Computed values

Na$_2$Rh (Fm$\bar{3}$m, cubic)
functional: HSE06 hybrid DFT
remark: doubtful: the run may have ended in a false, metastable or unconverged electronic or spin state
magnetization M: 0.39 μB/atom

KRuO$_3$ (P2$_1$/m, monoclinic)
functional: TPSS
magnetization M: 0.20 μB/atom

2H-VTe$_2$ (P6$_3$/mmc, hexagonal)
functional: r2SCAN+rVV10
magnetization M: 0.33 μB/atom

EuIrGe$_2$ (R$\bar{3}$m, rhombohedral)
functional: optB86b-vdW+U
magnetization M: 1.74 μB/atom

1T-VSe$_2$, ε$_{biax}$ = -0.8% in the (0001) plane
functional: DFT-LDA
magnetization M: 0.00 μB/atom

TiV$_2$Co$_6$Sn$_3$ (Immm, orthorhombic)
functional: DFT-LDA
magnetization M: 0.56 μB/atom

LiMnSb (P4/nmm)
functional: PBEsol+SOC
remark: not the ground state
magnetization M: 1.28 μB/atom

VPSe (Immm)
functional: r2SCAN meta-GGA
magnetization M: 0.26 μB/atom